DFT results

tetragonal Ca₃Al₂O₆ (C3A) [I4/mmm]
functional: r2SCAN meta-GGA
V_zz at the Al nucleus: 1.12 ×10²¹ V/m²
Al quadrupolar asymmetry parameter η_Q: 0.00
Al quadrupolar coupling constant C_Q (absolute value): 3.98 MHz
highest ν_NQR(Al): 1.19 MHz

monoclinic Cd₂FeNa₃O₆ [C2/m]
functional: r2SCAN+U
V_zz at the Cd nucleus: 7.94 ×10²¹ V/m²
Cd quadrupolar asymmetry parameter η_Q: 0.24
V_zz at the Fe nucleus: -1.58 ×10²¹ V/m²
Fe quadrupolar asymmetry parameter η_Q: 0.09

hexagonal CO₄Pu [P6₃/mmc]
functional: r2SCAN+U
V_zz at the C nucleus: 2.94 ×10²¹ V/m²
C quadrupolar asymmetry parameter η_Q: 0.03

monoclinic Br₆CaTiTl [C2/c]
functional: r2SCAN+U+rVV10
V_zz at the Ti nucleus: 8.45 ×10²¹ V/m²
Ti quadrupolar asymmetry parameter η_Q: 0.05
Ti quadrupolar coupling constant C_Q (absolute value): 50.5 MHz
highest ν_NQR(Ti): 10.8 MHz

cubic CHf₄N₃ [Pm-3m]
functional: r2SCAN meta-GGA
V_zz at the C nucleus: 0.00 ×10²¹ V/m²
V_zz at the N nucleus: 0.30 ×10²¹ V/m²
N quadrupolar asymmetry parameter η_Q: 0.00
N quadrupolar coupling constant C_Q (absolute value): 0.149 MHz
highest ν_NQR(N): 0.112 MHz

Ni5Zn2Ge [I4/mmm]
functional: r2SCAN meta-GGA
V_zz at the Zn nucleus: -1.49 ×10²¹ V/m²
Zn quadrupolar asymmetry parameter η_Q: 0.00
Zn quadrupolar coupling constant C_Q (absolute value): 4.40 MHz
highest ν_NQR(Zn): 1.32 MHz
V_zz at the Ge nucleus: -0.31 ×10²¹ V/m²
Ge quadrupolar asymmetry parameter η_Q: 0.00

orthorhombic ClCrTb₈Te₁₃ [Cmc2₁]
functional: r2SCAN+rVV10
V_zz at the Cr nucleus: -1.93 ×10²¹ V/m²
Cr quadrupolar asymmetry parameter η_Q: 0.22
Cr quadrupolar coupling constant C_Q (absolute value): 7.01 MHz
highest ν_NQR(Cr): 3.53 MHz
V_zz at the Cl nucleus: 3.40 ×10²¹ V/m²
Cl quadrupolar asymmetry parameter η_Q: 0.93

monoclinic CoMoO₆Sr₂ [P2₁/c]
functional: r2SCAN+U
V_zz at the Sr nucleus: -3.13 ×10²¹ V/m²
Sr quadrupolar asymmetry parameter η_Q: 0.64
Sr quadrupolar coupling constant C_Q (absolute value): 23.1 MHz
highest ν_NQR(Sr): 3.72 MHz
V_zz at the Co nucleus: 10.2 ×10²¹ V/m²
Co quadrupolar asymmetry parameter η_Q: 0.06

tetragonal EuF₈Na₂Sr [I-4m2]
functional: r2SCAN meta-GGA
V_zz at the Sr nucleus: -2.12 ×10²¹ V/m²
Sr quadrupolar asymmetry parameter η_Q: 0.89
Sr quadrupolar coupling constant C_Q (absolute value): 15.6 MHz
highest ν_NQR(Sr): 2.43 MHz
V_zz at the F nucleus: 8.07 ×10²¹ V/m²
F quadrupolar asymmetry parameter η_Q: 0.12

Nb3V2Si3 [P63/mcm]
functional: r2SCAN meta-GGA
V_zz at the Nb nucleus: 2.00 ×10²¹ V/m²
Nb quadrupolar asymmetry parameter η_Q: 0.22
Nb quadrupolar coupling constant C_Q (absolute value): 15.5 MHz
highest ν_NQR(Nb): 2.57 MHz
V_zz at the V nucleus: -4.27 ×10²¹ V/m²
V quadrupolar asymmetry parameter η_Q: 0.00

monoclinic AuBaZn₁₁ [C2/m]
functional: r2SCAN meta-GGA
V_zz at the Ba nucleus: 6.87 ×10²¹ V/m²
Ba quadrupolar asymmetry parameter η_Q: 0.59
Ba quadrupolar coupling constant C_Q (absolute value): 39.2 MHz
highest ν_NQR(Ba): 20.7 MHz

rhombohedral AgSc₄Zn₃ [R-3m]
functional: r2SCAN meta-GGA
V_zz at the Ag nucleus: -0.33 ×10²¹ V/m²
Ag quadrupolar asymmetry parameter η_Q: 0.00

orthorhombic Ca₃Cu₂Pd₃ [Cmcm]
functional: r2SCAN meta-GGA
V_zz at the Cu nucleus: 1.65 ×10²¹ V/m²
Cu quadrupolar asymmetry parameter η_Q: 0.41
Cu quadrupolar coupling constant C_Q (absolute value): 8.78 MHz
highest ν_NQR(Cu): 4.51 MHz

rhombohedral AlBa [R-3m]
functional: r2SCAN+rVV10
V_zz at the Ba nucleus: -4.09 ×10²¹ V/m²
Ba quadrupolar asymmetry parameter η_Q: 0.00
Ba quadrupolar coupling constant C_Q (absolute value): 23.3 MHz
highest ν_NQR(Ba): 11.7 MHz
V_zz at the Al nucleus: 0.96 ×10²¹ V/m²
Al quadrupolar asymmetry parameter η_Q: 0.00

triclinic C₂₀H₁₂Br₅I [P-1]
functional: r2SCAN+rVV10
V_zz at the I nucleus: 113 ×10²¹ V/m²
I quadrupolar asymmetry parameter η_Q: 0.13
I quadrupolar coupling constant C_Q (absolute value): 1874 MHz
highest ν_NQR(I): 560 MHz

rhombohedral BaCr₂O₈Sr [R-3]
functional: r2SCAN meta-GGA
V_zz at the Ba nucleus: -10.7 ×10²¹ V/m²
Ba quadrupolar asymmetry parameter η_Q: 0.00
Ba quadrupolar coupling constant C_Q (absolute value): 60.8 MHz
highest ν_NQR(Ba): 30.4 MHz
V_zz at the Sr nucleus: -0.196 ×10²¹ V/m²
Sr quadrupolar asymmetry parameter η_Q: 0.00

hexagonal Ag₂CaGa₃ [P6/mmm]
functional: r2SCAN meta-GGA
V_zz at the Ga nucleus: -3.26 ×10²¹ V/m²
Ga quadrupolar asymmetry parameter η_Q: 0.42
Ga quadrupolar coupling constant C_Q (absolute value): 13.5 MHz
highest ν_NQR(Ga): 6.94 MHz

Sr2ZnIn2 [Amm2]
functional: r2SCAN meta-GGA
V_zz at the Zn nucleus: 6.16 ×10²¹ V/m²
Zn quadrupolar asymmetry parameter η_Q: 0.74
Zn quadrupolar coupling constant C_Q (absolute value): 18.2 MHz
highest ν_NQR(Zn): 5.02 MHz

triclinic Fr₂Ge₂Hg₃S₈ [P-1]
functional: r2SCAN+rVV10
V_zz at the Fr nucleus: -9.21 ×10²¹ V/m²
Fr quadrupolar asymmetry parameter η_Q: 0.89
V_zz at the Ge nucleus: 2.31 ×10²¹ V/m²
Ge quadrupolar asymmetry parameter η_Q: 0.70
Ge quadrupolar coupling constant C_Q (absolute value): 11.0 MHz
highest ν_NQR(Ge): 1.75 MHz

LaYSn [I4/mmm]
functional: r2SCAN meta-GGA
V_zz at the Sn nucleus: -2.50 ×10²¹ V/m²
Sn quadrupolar asymmetry parameter η_Q: 0.00

cubic Cs₃N₁₁P₆ [P4₁32]
functional: r2SCAN meta-GGA
V_zz at the P nucleus: 4.54 ×10²¹ V/m²
P quadrupolar asymmetry parameter η_Q: 0.74

La2Ir5Si4 [Fmmm]
functional: r2SCAN meta-GGA
V_zz at the La nucleus: 9.09 ×10²¹ V/m²
La quadrupolar asymmetry parameter η_Q: 0.98
La quadrupolar coupling constant C_Q (absolute value): 45.3 MHz
highest ν_NQR(La): 8.71 MHz
V_zz at the Si nucleus: -3.67 ×10²¹ V/m²
Si quadrupolar asymmetry parameter η_Q: 0.89

Ge(PO4)F [Pnma]
functional: r2SCAN meta-GGA
V_zz at the F nucleus: 17.1 ×10²¹ V/m²
F quadrupolar asymmetry parameter η_Q: 0.28

tetragonal N₇P₃Sc₂ [P-42₁m]
functional: r2SCAN meta-GGA
V_zz at the Sc nucleus: -4.16 ×10²¹ V/m²
Sc quadrupolar asymmetry parameter η_Q: 0.02
Sc quadrupolar coupling constant C_Q (absolute value): 22.1 MHz
highest ν_NQR(Sc): 4.74 MHz